First-principles data

When cubic Sc2O3 (space group Ia-3) is calculated with MGGAC, the computed widest gap in the density of states around E<sub>F</sub> is 4.798 eV and the computed HOMO-LUMO gap is 4.798 eV. As measured, it has a band gap of 6.3 eV (bixbyite).